[r2SCAN] CaLa5Mg6 (Cmmm): shear modulus G = 18.3 GPa, modulus of elasticity in tension = 46.0 GPa, Poisson ratio (ν) = 0.26, mass density = 3.86 g/cm^3, bulk modulus under hydrostatic loading = 31.4 GPa, universal elastic anisotropy index = 3.2
[r2SCAN] Sr2Cu4Al5 (Fmmm): shear modulus G = 36.0 GPa, modulus of elasticity in tension = 91.4 GPa, Poisson ratio (ν) = 0.27, mass density = 4.48 g/cm^3, bulk modulus under hydrostatic loading = 62.8 GPa, universal elastic anisotropy index = 2.0